Computed values

Q: What does HSE06 give for polar orthorhombic (Pca21) Hf0.5Zr0.5O2 with Sr on 6.25% of the cation sites and W on 6.25% of the cation sites (stress-free, one quasi-random Hf14Zr14Sr2W2O64 cell, single domain, axis 1 the long one and 3 along the polarization as counted from fluorite) (remark: not checked against measurements)?
A: The elastic modulus C11 is 247 GPa, the elastic modulus C22 is 361 GPa, the elastic modulus C33 is 363 GPa, the elastic modulus C23 is 115 GPa, the elastic modulus C13 is 70 GPa and the elastic modulus C12 is 92 GPa.

Q: What does LDA give for polar o-HfO2 co-doped on the cation sublattice with Ba (3.12%) and Ta (6.25%) (stress-free, one quasi-random Hf29Ta2BaO64 cell, single domain, axis 1 the long one and 3 along the polarization as counted from fluorite) (remark: not checked against measurements)?
A: The elastic modulus C11 is 400 GPa, the elastic modulus C22 is 398 GPa, the elastic modulus C33 is 368 GPa, the elastic modulus C23 is 136 GPa, the elastic modulus C13 is 126 GPa and the elastic modulus C12 is 165 GPa.

Q: What does LDA give for polar orthorhombic (Pca21) HfO2 with Sr on 3.12% of the cation sites and Ta on 6.25% of the cation sites (stress-free, one quasi-random Hf29Ta2SrO64 cell, single domain, axis 1 the long one and 3 along the polarization as counted from fluorite) (remark: not checked against measurements)?
A: The elastic modulus C11 is 413 GPa, the elastic modulus C22 is 406 GPa, the elastic modulus C33 is 385 GPa, the elastic modulus C23 is 138 GPa, the elastic modulus C13 is 131 GPa and the elastic modulus C12 is 168 GPa.

Q: What does HSE06 give for polar o-Hf0.5Zr0.5O2 co-doped on the cation sublattice with Zn (6.25%) and W (6.25%) (stress-free, one quasi-random Hf14Zr14Zn2W2O64 cell, single domain, axis 1 the long one and 3 along the polarization as counted from fluorite) (remark: not checked against measurements)?
A: The elastic modulus C11 is 284 GPa, the elastic modulus C22 is 377 GPa, the elastic modulus C33 is 377 GPa, the elastic modulus C23 is 122 GPa, the elastic modulus C13 is 77 GPa and the elastic modulus C12 is 108 GPa.